Computed values

Formula  Symmetry  Functional  Modulus of rigidity [GPa]  E [GPa]  Transverse contraction ratio  Calculated density [g/cm^3]  K [GPa]  Universal anisotropy index A^U
K2BaNb2O7  I4/mmm  DFT-r2SCAN  53.3  137  0.28  4.81  99.7  1.9
C32H26N2O2S4  P-1  r²SCAN+rVV10  4.9  12.8  0.32  1.51  11.3  2.2
Cu2GaAlSe4  I-42m  DFT-r2SCAN  31.3  81.9  0.31  5.17  71.6  0.81
Ba3Pt4As4  Immm  DFT-r2SCAN  36.7  95.8  0.31  9.42  81.5  0.30
Ca2Pt2GaSn3  Cm  DFT-r2SCAN  35.0  90.3  0.29  8.48  66.9  1.1
Ag5BiS5  C2/m  DFT-r2SCAN  19.7  52.2  0.32  6.59  46.2  1.3
TaNbCrRu  F-43m  DFT-r2SCAN  106  279  0.31  11.7  249  0.70
Y2PdAuGa4  Amm2  DFT-r2SCAN  60.5  152  0.26  8.47  104  0.32